Q: What does r²SCAN give for Rh$_3$Te$_8$ in #148?
A: The resistivity at 300 K (a) is 44 μΩ cm and the resistivity at 300 K (c) is 180 μΩ cm.

Q: What does PBEsol with spin–orbit coupling give for Al$_5$CuIrBa in #44?
A: The resistivity at 300 K (a) is 12 μΩ cm, the resistivity at 300 K (b) is 29 μΩ cm and the resistivity at 300 K (c) is 24 μΩ cm.

Q: What does GGA-PBEsol give for VHoB$_4$ in #55?
A: The resistivity at 300 K (a) is 60 μΩ cm, the resistivity at 300 K (b) is 46 μΩ cm and the resistivity at 300 K (c) is 27 μΩ cm.

Q: What does r²SCAN give for Sc$_4$S$_3$ in #65?
A: The resistivity at 300 K (a) is 70 μΩ cm, the resistivity at 300 K (b) is 45 μΩ cm and the resistivity at 300 K (c) is 38 μΩ cm.

Task: estimate the r²SCAN result for DyCuPb in P63mc.
Answer: resistivity at 300 K (a) 21 μΩ cm and resistivity at 300 K (c) 62 μΩ cm

Task: estimate the GGA-PBEsol result for CuAu-I-type PdMn.
Answer: resistivity at 300 K (a) 12 μΩ cm and resistivity at 300 K (c) 14 μΩ cm

Q: What does r²SCAN give for Ni$_2$ZrCaAs$_2$ in #194?
A: The resistivity at 300 K (a) is 26 μΩ cm and the resistivity at 300 K (c) is 130 μΩ cm.

Task: estimate the GGA-PBEsol result for PtNi$_3$ in #47.
Answer: resistivity at 300 K (a) 3.4 μΩ cm, resistivity at 300 K (b) 3.9 μΩ cm and resistivity at 300 K (c) 3.5 μΩ cm